Computed values

We ran LDA on trigonal Fe7Ni2 (P-3m1) (remark: doubtful: it includes the strain energy of another functional's geometry) and found that its E_form is 0.09 eV atom⁻¹. When monoclinic ordered AuAlSe0.5Te1.5 (C2) is calculated with SevenNet-0 (machine-learned potential), the E_form is -0.38 eV atom⁻¹. We ran vdW-DF2 on rhombohedral P2O3 (R3m) and found that its E_form is -1.63 eV atom⁻¹. In experiments on P4O6 (P21/m), the formation enthalpy is -1640.1 kJ/mol (derived using P4O10 formation enthalpy of -2983.1 kJ/mol). When orthorhombic ordered AlP0.25As0.75 (Amm2) is calculated with rSCAN, the E_form is -0.67 eV atom⁻¹.